Calculated properties

r²SCAN predicts that tetragonal (P42/nmc) ZrO2 doped with 6.25 at.% Ge (cation basis) (-3% biaxial strain relative to the polar phase's (111) plane, lowest-energy orientation for this phase, one Zr30Ge2O64 SQS cell) (remark: the same calculation in r2SCAN+rVV10 missed its lab check; the tetragonal cell is distorted, and is tetragonal only on average) has an energy relative to the antipolar Pbca film of -63.7 meV per formula unit.